Zn3Pd8As2 in No. 65
functional: r2SCAN
formation energy per atom: -0.4 eV atom⁻¹

SnIn3La8 in No. 59, Sn-119 Mossbauer data
functional: r2SCAN
average Mössbauer isomer shift (IS) referenced to CaSnO3 or SnO2: 1.85 mm/s

VHf3C2As2 in No. 156
functional: r2SCAN
elastic tensor component C11: 264 GPa
elastic tensor component C12: 85.6 GPa
elastic tensor component C13: 126 GPa
elastic tensor component C33: 336 GPa
elastic tensor component C44: 158 GPa
elastic tensor component C14: 7.4 GPa

AlMg5 in No. 1
functional: r2SCAN
real part of the relative permittivity at 633 nm: -34
ε2 at 633 nm: 13

Ti8CN4 in No. 115
functional: r2SCAN
electronic density of states at the Fermi level N(EF): 0.56 per eV per atom

HfSc3Ag3S8 in No. 12
functional: r2SCAN
hole eff. mass (6° from a): 0.52 mₑ
mh at 6° to the (001) plane normal: 1.0 mₑ
effective hole mass parallel to b: 1.1 mₑ

YErNa2S4 in No. 10
functional: r²SCAN shifted to the HSE06 gap
long-wavelength limit of the optical refractive index n∞: 2.20
ε_inf: 4.86
RI at 589 nm: 2.31
birefringence Δn at long wavelengths: 0.108
birefringence Δn at 589 nm: 0.133
νd: 16

CdGaAlTe4 in I-4
functional: r²SCAN+rVV10
hole eff. mass (ab plane): 0.59 mₑ
hole mass parallel to the c-axis: 0.63 mₑ

tavorite lithium manganese hydroxyphosphate
functional: r²SCAN+U
Mn 3d PDOS per atom integrated over occupied states: 4.9
barycentre of the filled part of the Mn 3d band referenced to the valence band edge Ev: -3.70 eV
H 1s PDOS per atom integrated over occupied states: 0.3
barycentre of the filled part of the H 1s band referenced to the valence band edge Ev: -6.74 eV
P 3p PDOS per atom integrated over occupied states: 1.0
barycentre of the filled part of the P 3p band referenced to the valence band edge Ev: -5.75 eV

AgPdLa in No. 51
functional: r2SCAN
Pd quadrupolar coupling constant CQ (absolute value): 168 MHz
frequency of the uppermost Pd NQR line: 49.9 MHz
Ag-site Vzz: 8.80 ×10²¹ V/m²
(Vxx − Vyy)/Vzz at the Ag site: 0.52

In2RhMg in No. 63
functional: r2SCAN
width of the energy range where the principal components of Re ε differ in sign: 0.00 eV
⟨ε2^inter⟩ (800–2500 nm): 38

Al3FeMn2 in No. 123
functional: r2SCAN
real part of the relative permittivity at 633 nm: -1.6
ε2 at 633 nm: 22